Computed values

Compound	Space group	Case	experiment	Method	Remark	Result
orthorhombic GeSe2 (germanium diselenide)	Fdd2	-	GeSe2 (amorphous, glass): optical gap 2.24 eV (approximate)	B3LYP	-	calculated widest band gap in the vicinity of the Fermi level 2.857 eV; calculated E_LUMO − E_HOMO 2.857 eV
monoclinic NiPdTaTe3	P2_1/m	nanosheet, 1-layer slab	-	N12	-	electronic density of states near the Fermi level (within about 0.2 eV) 0.347 states/eV per atom
rhombohedral Al2B4N5As	R3	point defect Zn_Al (site 2 of 2), 1/8 substitution	-	optPBE-vdW	-	total magnetization of the cell 0.999 Bohr magnetons; max. atomic spin moment m_s 0.173 Bohr magnetons
orthorhombic Ga5In3P8	Pmm2	neutral point defect V_P (site 4 of 6), periodic cell with 32 atoms	-	DFT-PBEsol	-	mean outward NN displacement Δr around the defect -0.144 Å; maximum displacement of a host atom from its unrelaxed position 0.681 Å
trigonal PtTiSe3Te	P3m1	neutral point defect V_Se (site 1 of 3), periodic cell with 24 atoms	-	optB86b-vdW	doubtful: the average over energy may be far from the value at the Fermi level itself, and can even change the other way	electronic density of states near the Fermi level (within about 0.4 eV) 0.560 states/eV per atom
hexagonal InAlCoZr3Hf3	P-6	-	-	MACE-MPA-0 (machine-learned potential)	-	Debye characteristic temperature from elastic data 270.4 K
Ag4TeO4S	P213	Mo substituting for Ag (3-fold site), 1 in 16	-	hybrid DFT (HSE06)	doubtful: the moment doesn't fit the electron count, so bands are partly filled on this k-mesh	calculated widest band gap in the vicinity of the Fermi level 0.822 eV; calculated E_LUMO − E_HOMO 0.000 eV; total magnetization of the cell 4.75 Bohr magnetons; max. atomic spin moment m_s 3.523 Bohr magnetons
hexagonal SnInTi4C2	P-6m2	-	-	DFT (r2SCAN)	-	unit-cell parameter a 3.148 Å; cell parameter along the c axis 13.93 Å; ρ_calc 6.234 g/cm^3; mean nearest-neighbour (NN) spacing 2.343 Å; smallest interatomic separation 2.125 Å
monoclinic PtSn2HfSe8	Cm	-	-	rVV10	-	ΔH_f -0.53 eV/atom
MnAuZn6	P4/mmm	-	-	hybrid DFT (HSE06)	-	ΔH_f -0.09 eV/atom
TiCoGe	Pnma	(100) surface, 12.3 Å film	-	DFT (LDA)	doubtful: it includes the strain energy of another functional's geometry	specific surface energy 2.38 J/m^2
tetragonal PdVNb6	I4/mmm	(100) surface plane, d_slab = 4.6 Å	-	DFT (r2SCAN)	-	electron work function 4.27 eV